DFT results

the gas-phase reaction AuMe(vtms) → AuMe + SiMe3(vinyl) (vtms: vinyltrimethylsilane) was studied in ωB97M-V//PBE0-D3(BJ) (remark: this method missed its lab check), where its enthalpy of bond dissociation at 298 K equals 128.5 kJ mol⁻¹, its G(products) − G(reactants) at 298 K and 1 bar equals 83 kJ mol⁻¹, its G(products) − G(reactants) at 500 K and 1 bar equals 50 kJ mol⁻¹ and its G(products) − G(reactants) at 700 K and 1 bar equals 18 kJ mol⁻¹.
Within hybrid DFT (HSE06), a Mn_Si center in beta-Si3N4 (spin state with total moment 2 μB for defect charge +1 and 3 μB for defect charge 0) is found to have a mass-weighted atomic displacement between the relaxed +1 and 0 charge states of 1.11 amu^½ Å and a maximum displacement of any atom between the q = +1 and q = 0 geometries of 0.11 Å.
the gas-phase ion-pair formation e⁻ + Hguan → CH3CHNC(N(CH3)2)NHCH(CH3)2⁺ + CH3⁻ + e⁻ (parent molecule: N,N'-diisopropyl-N'',N''-dimethylguanidine) was studied in ωB97M-V//ωB97X-D3(BJ) (remark: not checked against measurements), where its thermochemical threshold E_th(0 K) equals 7.78 eV.
the gas-phase reaction La(iPr-fmd)3 + NH3 → La(NH2)(iPr-fmd)2 + HiPr-fmd (iPr-fmd: N,N'-diisopropylformamidinato) was studied in ωB97M(2)//PBE0-D3(BJ) (remark: not checked against measurements), where its molar enthalpy of reaction, Δ_rH_m, at 298 K equals 117.8 kJ mol⁻¹.
The reaction O-H* + HfCl4 → O-HfCl3* + HCl at a full inhibitor layer of acetylacetone (enol) (bound by Hacac + OH* → C5H7O2* + H2O; 3.0 per nm²) on hydroxylated m-ZrO2(-111) with 4.5 bridging OH/nm² (supercell area 1.33 nm², p_gas = 10 Pa) was studied in transition-state theory on HSE06-D3(BJ)//r²SCAN+rVV10 (remark: not checked against measurements; from a constrained structure, not a true saddle; with estimated vibrations), where its Arrhenius activation energy for reaction from the adsorbed state (250 °C) equals 0.37 eV, its log10 of the rate constant from the adsorbed state in s⁻¹ at 250 °C equals 8.8 and its log10 of the probability of reaction per gas-surface collision at 250 °C equals -4.1.
Trichloro(cyclopentadienyl)hafnium adsorbed on a full inhibitor layer of bis(dimethylamino)dimethylsilane (bound by SiMe2(NMe2)2 → SiC4H12N* + C2H6N*; 1.3 per nm²), less one molecule per cell, on W (110), bare (A = 1.48 nm² per cell) was studied in r²SCAN+rVV10 (remark: not checked against measurements; the inhibitors move aside, over an unknown barrier), where its energy of molecular adsorption, with negative values meaning bound equals -2.34 eV.
A self-supporting film (orientation (111), thickness 1.9 nm) of Ag [Fm-3m, no. 225] (8 monolayers) was studied in RPBE on rescaled r²SCAN geometries, where its DOS at E_F equals 0.291 states/(eV atom).
Ti on Hf's site next to a vacancy of O in monoclinic HfO2 [P21/c] (charge -1, spin 1/2, on the O site with 3 Hf at a mean 2.08 Å, about C1 symmetry, nucleus: Ti with 6 O at 2.04 to 2.41 Å, part of the defect and with the most spin) was studied in r²SCAN on HSE06 geometries (remark: transition-metal guests' couplings missed their lab check; much of the isotropic part may be the PAW potential's error; the orbital term is left out, and may be large; in a test radical the isotropic part was over 25% off the all-electron value), where its ⁴⁷Ti isotropic hyperfine coupling constant equals -6.28 MHz.
Within ωB97M-V/SMD//B3LYP-D4, the aqueous cleavage of the Hf-O bond of Hf(OH)3-OTi(OH)3 (a cluster model of doped or mixed HfO2) by HF with H3O⁺ (3 further explicit waters, etchant at 1 mol/L, its parts already together, a path on which the metal first binds the new group) (remark: this method missed its lab check; the change with temperature is unreliable; rough, as its top isn't a saddle; the metal has fewer neighbors than in many solids, so may react far more easily than its film; the metal may hold too few waters; ωB97M-V's barriers on metals are below measured ones; forms with a further bridge, which can be much lower, were left out) is found to have a largest free energy barrier at 80 °C measured from the reactants or any preceding minimum of 75.2 kJ mol⁻¹ and a decadic logarithm of the Eyring–Polanyi rate per bond in s⁻¹ at 80 °C with the pre-formed etchant complex at 1 mol dm⁻³ of 1.7.
the product complex of the gas-phase reaction MoOCl4 + Si(OCH3)(OSiH3)3 → MoO(OSi(OSiH3)3)Cl3 + CH3Cl (singlet; second reactant: a molecular model of a methoxy group; surface modeled: silica) was studied in PW6B95-D3(BJ)//ωB97X-D3(BJ) (remark: not checked against measurements), where its H_rel (298 K, separated reactants as zero) equals -91.5 kJ mol⁻¹.
The reaction MoO2(acac)2 → C10H13MoO6* + H* (by C-H scission; MoO2(acac)2 = bis(acetylacetonato)dioxomolybdenum) at a full inhibitor layer of aniline (bound by aniline → C6H6N* + ½ H2; 2.6 per nm²), less one molecule per cell, on Mo (110), bare (A = 1.54 nm² per cell) was studied in rev-vdW-DF2//r²SCAN+rVV10 (remark: not checked against measurements), where its E(adsorbed products) − E(separated reactants) equals -4.53 eV.
Within DFT (r2SCAN), atomic Ru incorporated interstitially in silicon-rich a-SiN:H ([H] = 13 at.%) (q = +4, midgap Fermi level, mean over the most stable site in each supercell) (remark: not checked against measurements; the glass is a bond-switching model) is found to have a heat of solution relative to bulk Ru of 6.59 eV and a solution energy relative to a free Ru atom of 0.32 eV.
Within PBEsol ΔSCF on r²SCAN+rVV10 geometries, a surface O atom (bonded to H and Si, and to Si of the adsorbate; donating an H bond to O; 0.3 Å below the adsorbate-free surface's top heavy atom) beside intact adsorbed SiH2 on α-cristobalite SiO2(101) with 4.9 single silanols per nm² (coverage 0.61 per nm²) (remark: its lab check passed, but had no case like this; at best metastable, as a reacted form is lower) is found to have an E_B(O 1s) (adsorbate-free surface E_vac = 0, calibrated to one experimental line) of 539.74 eV and a XPS chemical shift of O 1s from the substrate component of 1.79 eV.
The band of the scissor of NH2 bonded to Ga (mixed with the antisymmetric deformation of NH3 bonded to Ga; the 2nd highest in wavenumber of 4 such; 3 modes per cell) on GaN(0001), with NH2 on three in four of the top Ga atoms and NH3 on the rest (1.0 nm² cell) was studied in r²SCAN+rVV10 (remark: the slab has an unscreened polarization field), where its intensity-weighted average harmonic wavenumber equals 1605 1/cm and its harmonic band position after H → D exchange equals 1168 1/cm.
Within HSE06 on r²SCAN geometries, Be_Ga at the As core of the 30° Shockley partial dislocation in GaAs [F-43m, no. 216] (Burgers vector 1/6⟨112⟩, line along ⟨110⟩, glide plane (111), core structure: glide set, with its core atoms paired along the line, one defect per 16.0 Å of line) (remark: the same calculation in r2SCAN missed its lab check in Si; includes the potential of a charged line, which depends on the cell) is found to have a dislocation binding energy for a Fermi level 0.12 eV above the valence band maximum, positive if attractive of 0.25 eV and a dislocation binding energy for a Fermi level 0.93 eV above the valence band maximum, positive if attractive of 0.25 eV.
Within PBEsol ΔSCF on r²SCAN+rVV10 geometries, a surface Ga atom (bonded to 4 O, and to N of the adsorbate; 0.8 Å below the adsorbate-free surface's top heavy atom) beside intact adsorbed Hf(NMe2)4 on non-crystalline InGaZnO4 carrying 6.9 OH per nm² of surface (at a coverage of 0.86/nm²) (remark: its lab check passed, but had no case like this; one small patch, and a learned potential made the glass; the surface is metastable, as it has a lower form) is found to have a XPS chemical shift of Ga 2p3/2 from the substrate component of 0.04 eV.
Within HSE06+rVV10 on r²SCAN+rVV10 geometries, one Mg atom on substrate-free graphene with a hexagonal six-atom vacancy whose 6 undercoordinated edge atoms are exchanged for O (remark: not checked against measurements) is found to have a through-sheet diffusion barrier from where the atom lands of 0.42 eV.
Within DFT (r2SCAN), Pt substituting for Si at the 90° Shockley partial in Si [Fd-3m, no. 227] (Burgers vector 1/6⟨112⟩, line along ⟨110⟩, glide plane (111), core structure: glide set, with the double-period reconstruction, one defect per 15.4 Å of line) is found to have a distance between platinum and its closest atom in the bulk, charge 0 of 2.33 Å, a Lowdin charge of Pt, bulk defect in charge state 0 of 0.39 e and a ΔV_rel (bulk, q = 0) of -2.2 Å3.
Within r²SCAN on r²SCAN+rVV10 geometries, a Mo atom (bonded to 6 C) of gaseous hexacarbonylmolybdenum (Mo(CO)6) (in the isolated-molecule limit) is found to have a net Bader charge of the molybdenum atom in the ground state of 1.39 e and a final-state Bader charge of Mo, including the core-hole charge of 1.11 e.
Within PBE0-D3(BJ)//ωB97X-D3(BJ), the dissociation of GeFCl3 into GeCl3 and F in the gas phase (remark: not checked against measurements) is found to have a ΔE_diss(0 K) of 4.90 eV.
Al(CH2CHCH2)Cl2/RhAl(110) with mixed Al/Rh termination was studied in r²SCAN+rVV10//rev-vdW-DF2 (remark: the same calculation in rev-vdW-DF2 missed its lab check), where its adsorbate binding energy (negative = attractive) equals -2.86 eV and its formation energy (reference phases: Al(s), CH4(g), HCl(g), H2(g)) equals -1.32 eV.
A P_Mo center in molybdenite (MoS2) [P6_3/mmc, no. 194] was studied in DD-RSH-CAM (remark: a less sure level; this method missed its lab check), where its (-/0) level relative to the valence band maximum equals 0.32 eV and its (-/0) level's depth below the conduction band minimum equals 1.15 eV.
Within HSE06//r²SCAN+rVV10, the reaction O(surface) + Cl2(g) → 2 Cl(surface) + 1/2 O2(g) on surface obtained from the bare (111) face of bixbyite-structured Y2O3 by exchanging 1.5 O per nm² for 2 Cl apiece (surface area of 1.94 nm² per cell) (remark: not checked against measurements) is found to have a mean energy of reaction for building up this coverage from zero of -2.84 eV.
the loss of one ligand from Al(CH3CH(CH2)CH3)3* to form Al(CH3CH(CH2)CH3)2* and CH3CH(CH2)CH3* on aluminum/iridium-terminated IrAl(110) was studied in RPBE//rev-vdW-DF2 (remark: this method puts whole depositions too far uphill), where its ΔE_rxn (species adsorbed separately) equals -1.08 eV.
Within scalar-relativistic ωB97M-V, a free pair of neutral fluorine and hafnium atoms (lowest-energy state found, with respect to the isolated atoms) (remark: not checked against measurements; lacks spin-orbit coupling, which matters here) is found to have an E_int at R = 1.4 Å of 0.434 eV, an E_int at R = 1.5 Å of -3.222 eV and an E_int at R = 1.6 Å of -5.318 eV.
Within DFT-PBEsol, randomly located niobium vacancy defects (V_Nb) in Al3Nb [I4/mmm, no. 139] (D0₂₂ structure, 12.0 defects per 100 lattice sites, i.e. 48% of the Nb sublattice) (remark: a cell changed shape, which a film might not allow) is found to have an RMS atomic displacement from lattice sites of 0.16 Å and a largest principal strain against the perfect crystal at equal volume (in any cell, uncertain by up to 2 points) of 6.9 %.
Within harmonic transition-state theory on RPBE//rev-vdW-DF2, the reaction Ru(PhEt)(chd)* → Ru(chd)* + PhEt* on Ru(0001) precovered with 5.0 O per nm² (1.59 nm² cell, PhEt: ethylbenzene, chd: 1,3-cyclohexadiene) (remark: DFT didn't follow the whole path; the saddle is mainly another motion than the bond's breaking; may be too fast, as any rise to the separated fragments isn't counted; the reactant is unbound in this method, so this means little) is found to have a log10 k_f(200 °C) in s⁻¹ of -1.2, a log10 k_f(300 °C) in s⁻¹ of 1.2 and a log10 k_f(400 °C) in s⁻¹ of 3.0.
crystalline silicon (Fd-3m) with 7.7×10²⁰ cm⁻³ of boron impurities occupying 1.56% of the lattice sites (without spin-orbit coupling, periodic arrangement of neutral dopant atoms, undoped bulk r2SCAN cell dimensions) was studied in LAK on r²SCAN geometries (remark: not checked against measurements), where its ratio of free-hole concentration to dopant concentration equals 1.
Within r²SCAN-D4//ωB97X-D3(BJ), the gas-phase dissociation NiCpF → NiF + Cp (remark: not checked against measurements; an electronic state is unsure) is found to have a ΔE_diss(0 K) of 3.90 eV.
Within HSE06 + Boltzmann transport with a constant relaxation time, ScNi [Pm-3m, no. 221] (structure optimized with r2SCAN) (remark: the same calculation in r2SCAN missed its lab check on Hall coefficients for a constant mean free path) is found to have a low-field Hall coefficient R_0 at T = 295 K of -0.329 ×10⁻¹⁰ m³/C.
Within r²SCAN+rVV10, one HF molecule in a-SiOCN (11 at.% H, Si40O40N18C10H14 supercell) (static, min.-energy site, 1 cell, d(center–nearest atom) = 2.18 Å in pristine glass, min. contact d(H···O) = 1.50 Å) (remark: the glass is a bond-switching model; for the intact gas, which may also react with the glass) is found to have a QTAIM charge of the molecule of -0.06 e, an intramolecular bond length of 0.979 Å, a greatest distance moved by any atom of the glass of 0.26 Å and a strain energy E_strain of the host glass of 0.10 eV.
Within PBE0-D3(BJ)//ωB97X-D3(BJ), the gas-phase dissociative ionization e⁻ + ZnH(SiH3) → Zn(SiH3)⁺ + H + 2 e⁻ (remark: not checked against measurements) is found to have a thermochemical threshold E_th(0 K) of 9.97 eV.